DFT results

Compound	Symmetry	Case	Functional	Remark	Result	lab value
stannite-type CdCu2SiTe4	-	-	PET-OMAD-S (machine-learned potential)	-	volume 27 A^3/atom	-
orthorhombic CaSe4TeZn4	Imm2	sheared by +1.5% between the [100] and [010] axes	DFT-r2SCAN	-	static ε_r 10	-
hexagonal cobalt aluminide	P6/mmm	-	SCAN	-	magnetic moment 0.6 μ_B/atom	-
tetragonal GaMgTaZn	I-4m2	-	DFT-PBEsol	-	bulk elastic modulus 112 GPa	-
orthorhombic AsNb4P3	Pmm2	(001) biaxial strain, ε = -3%	DFT-PBEsol	-	DOS near E_F (about ±0.2 eV) 0.208 states/eV per atom; elastic strain energy 34.56 meV atom⁻¹; average of the two in-plane principal stresses (tension taken as positive) -11.47 GPa	-
RbTlCuAuI4	C2	+0.5% uniaxial strain along [100]	DFT-r2SCAN	-	lowest zone-centre optic mode frequency (negative when imaginary) 19.33 cm⁻¹	-
TiNbRuAl5	P4/mmm	-	DFT-r2SCAN	-	formation energy from the elements -0.4 eV per atom	-
CsKAuBi	Ama2	-	PET-OMAD-S (machine-learned potential)	-	polycrystalline shear wave velocity 0.938 km s⁻¹; θ_D from the mean sound velocity 92.80 K	-
hexagonal BaO3Pd	P63mc	-	DFT-HSE06	doubtful: it includes the strain energy of another functional's geometry	formation energy from the elements -1.5 eV per atom	-
tetragonal AgAu2Pd2Sn	P-4m2	at the lattice parameters of Au2AgIn2Sn	BEEF-vdW	-	DOS near E_F (about ±0.2 eV) 0.485 states/eV per atom	-
tetragonal Au5MgSr	I-4m2	-	PET-MAD-S 1.6 (machine-learned potential)	-	volume 20 A^3/atom	-
tetragonal ClHgTl	P4/nmm	-	DFT-r2SCAN	-	a-axis length 4.495 Å; unit cell dimension c 9.021 Å; D_calc 8.025 g/cm^3; average distance from each atom to its closest neighbor 3.038 Å; mean bond length at the Hg site for 4-fold coordination 3.178 Å	-
monoclinic silicon ditelluride	C2/c	-	r2SCAN+D3(BJ)	-	a-axis length 9.703 Å; unit cell dimension c 6.452 Å; D_calc 4.512 g/cm^3; average distance from each atom to its closest neighbor 2.522 Å; mean bond length at the Te site for 2-fold coordination 2.523 Å	SiTe2 (CdI2 type, P-3m1): density = 4.39 g/cm³ (pycnometry)
zincblende indium phosphide	F-43m	uniaxially strained by +2.4% along [110]	DFT-r2SCAN	-	elastic strain energy 4.118 meV atom⁻¹; uniaxial stress (+ tensile, − compressive) 2.119 GPa	-
3R-molybdenum diselenide	R3m	uniaxial [1-100] strain of +1.5%, laterally clamped	TASK	-	calculated smallest direct gap 1.642 eV	unstrained MoSe2 (2H, P63/mmc): smallest direct gap = 1.6 eV
cubic CoIrMgZr	F-43m	(110) biaxial strain, ε = -1.5%	DFT-r2SCAN	-	volume 15 A^3/atom	-
orthorhombic AgMgSr2	Amm2	-	DFT-PBEsol	-	volume 34 A^3/atom	-
tetragonal GaTaV2	P4/mmm	-	DFT-HSE06	-	calculated band gap 0.0 eV	-
rhombohedral As3Ga4InN2	R3m	pressurized to 6 GPa	DFT-PBEsol	-	lowest zone-centre optic mode frequency (negative when imaginary) 18.54 cm⁻¹	-
tetragonal AlIr2Mo	P4/mmm	-	DFT-PBEsol	-	θ_D from the mean sound velocity 464.6 K	-
AgBS2	C2/c	-	r2SCAN+D3(BJ)	doubtful: it relaxed to a cell whose proportions differ from the given one's by over 8%	electron effective mass 0.63 m₀	-
orthorhombic Ni5Sn	Cmmm	-	DFT-HSE06	-	DOS near E_F (about ±0.4 eV) 0.298 states/eV per atom; spin polarization near E_F -16.94 %; highest spin moment of any atom 0.945 μ_B	-
Mg2CdZnO4	P4mm	-4.5% biaxial strain in the (001) plane	DFT-HSE06	-	calculated smallest direct gap 2.773 eV	-
tetragonal F5GaLi2	P4/mmm	-	PET-MAD-S 1.6 (machine-learned potential)	-	lowest zone-centre optic mode frequency (negative when imaginary) -283.4 cm⁻¹	-
chalcopyrite silver aluminum telluride	-	-	MN12-SX	-	calculated smallest direct gap 2.130 eV	band gap = 2.35 eV (chalcopyrite)
KNa2VSe4	I-42m	-	WC	-	electron effective mass 0.92 m₀	-
monoclinic At4La4SSe3	Cm	-	PET-MAD-S 1.6+D3(BJ) (machine-learned potential)	-	lowest zone-centre optic mode frequency (negative when imaginary) 32.79 cm⁻¹	-
orthorhombic gallium tantalate	Cmmm	uniaxially strained by +3% along [100]	G0W0+BSE	-	E_B of the lowest-lying direct exciton 0.436 eV; n_BSE(589 nm) 2.260	-
orthorhombic Ba5Se4Te	Immm	-	DFT-PBEsol	-	bulk elastic modulus 38 GPa	-
rhombohedral AlAuLaPt	R3m	-	DFT-r2SCAN	-	resistivity–mean free path product in the basal plane 10.82 10⁻¹⁶ Ω m²; (ρλ)_c 22.09 10⁻¹⁶ Ω m²	-
LiNbO3-type FeO3Ti	-	-	DFT-PBEsol	-	a-axis length 5.013 Å; unit cell dimension c 13.73 Å; D_calc 5.057 g/cm^3; average distance from each atom to its closest neighbor 1.926 Å	a = 5.124, c = 13.733 Å (LiNbO3-type, natural grains in shocked meteorite, electron diffraction), density = 4.9 g/cm³ (wangdaodeite (LiNbO3 type))
PbHg4Te5	Imm2	-	DFT-PBEsol	-	volume 37 A^3/atom	-